First-principles data

DFT-r2SCAN run on Ni migration along the Σ5 (310)[001] symmetric tilt grain boundary in fcc Al (remark: this method missed its lab check) finished: [001] diffusion activation energy, migration plus any defect formation = 1.01 eV, [1-30] diffusion activation energy, migration plus any defect formation = 1.62 eV, activation energy in the easiest direction minus the bulk value = -0.74 eV, Q_gb − Q_v + E_seg (minimum over directions, E_seg < 0 for segregation) = -1.66 eV
DFT-PBEsol run on S diffusion along the Σ5 (310)[001] symmetric tilt grain boundary in fcc Ag (remark: the same calculation in r2SCAN missed its lab check; may depend on the cell's width) finished: [1-30] diffusion activation energy, migration plus any defect formation = 1.02 eV, activation energy in the easiest direction minus the bulk value = -0.94 eV, Q_gb − Q_v + E_seg (minimum over directions, E_seg < 0 for segregation) = -1.53 eV
DFT-PBEsol run on diffusion of nitrogen along the Σ5 (310)[001] symmetrical tilt grain boundary in body-centered cubic molybdenum (remark: the same calculation in r2SCAN missed its lab check) finished: [001] diffusion activation energy, migration plus any defect formation = 1.18 eV, [1-30] diffusion activation energy, migration plus any defect formation = 1.23 eV, activation energy in the easiest direction minus the bulk value = 0.39 eV, Q_gb − Q_v + E_seg (minimum over directions, E_seg < 0 for segregation) = -1.51 eV
RPBE run on manganese grain boundary diffusion in fcc copper at the Σ9 (221)[1-10] symmetric tilt GB (remark: the same calculation in r2SCAN missed its lab check) finished: [1-10] diffusion activation energy, migration plus any defect formation = 0.85 eV, [11-4] diffusion activation energy, migration plus any defect formation = 0.96 eV